First-principles data

Crystal, Space group, Theory, Formation energy [eV per atom]
BaCaSn, Pnma, r²SCAN, -0.82
FeAlB, I41/amd, r²SCAN, -0.18
Co2PtSc, Fmmm, r²SCAN, -0.59
Au3F4IrO, P2_1, r²SCAN, -0.94
Mo3S8V, P-6m2, r²SCAN, -0.99
Ni2ScZr, Fm-3m, PBEsol, -0.44
AlN4TaTi, Imma, r²SCAN, -1.44
BiCsTeTi2, I4mm, r²SCAN, -0.60
SrBi5O9, P1, r2SCAN+rVV10, -1.49
Rh2Al2Bi, I4/mmm, r2SCAN+rVV10, -0.87
In2O6RuSr, Pnma, r²SCAN, -1.87
SnWO3, Cmcm, r2SCAN+rVV10, -1.80